When ZrSi2O6 (space group C222) (ε_biax = +1.2% in the (001) plane) is calculated with DFT (r2SCAN), the electron effective mass is 0.61 m_e.
We ran DFT (PBEsol) on Ag2CuSn (space group Pm) ((001) plane strained biaxially by +2.4%, remaining dimensions unchanged) and found that its mean distance to the nearest neighbour is 2.790 Å, its shortest distance from Cu to its first shell of neighbours is 2.729 Å and its longest distance from Cu to its first shell of neighbours is 3.148 Å.
We ran SevenNet-l3i5 (machine-learned potential) on rock-salt NbN and found that its formation energy is -0.90 eV/atom. Measurements on NbN (ε, hexagonal, P63/mmc) find a formation enthalpy of -234 kJ/mol.
We ran DFT (PBE) on antiperovskite Mn3ZnC and found that its volume is 11.6 Å³/atom.
When SrTaRu2Si2 (space group P4mm) is calculated with DFT (PBE), the computed band gap is 0.00 eV.
We ran DFT (PBEsol) on NbMoN2 (space group Pmm2) and found that its bulk modulus is 358 GPa.
We ran MACE-MPA-0 (machine-learned potential) on Zn2SbBr (space group R-3m) (remark: without LO-TO splitting) and found that its highest zone-center phonon is 134 cm-1.
When gamma-Ge3N4 (space group Fd-3m) is calculated with DFT (PBE) (remark: doubtful: it includes the strain energy of another functional's geometry), the energy relative to the P31c structure is 102.8 meV/atom.
When AuInTe2 (space group P3m1) is calculated with PET-OMat-S (machine-learned potential), the volume is 34.8 Å³/atom.
We ran DFT (r2SCAN) on TeSeO6 (space group Pmma) (in the unit cell of WSeO6) (remark: doubtful) and found that its density of states within about 0.4 eV of the Fermi level is 0.372 states/eV per atom.
When ordered BiIn0.5Ga0.5O3 (space group P-6m2) is calculated with rSCAN, the electron effective mass is 0.42 m_e.
We ran SevenNet-0 (machine-learned potential) on Pt10Zn3Sn3 (space group Amm2) (ε_biax = -2.4% in the (100) plane) and found that its volume is 16.4 Å³/atom.
We ran DFT (r2SCAN) on SrP2 (space group I4/mmm) (remark: without LO-TO splitting) and found that its highest zone-center phonon is 613 cm-1.
We ran DFT (PBE) on ordered Ta0.5Nb0.5P (space group C2) and found that its computed band gap is 0.00 eV.
When TiPt3Al6 (space group Amm2) (pressure: 5 GPa) is calculated with RPBE, the magnetic moment is 0.11 μB/atom.
When ordered AlP0.8As0.2 (space group I-4m2) is calculated with SevenNet-0 (machine-learned potential), the bulk modulus is 84 GPa.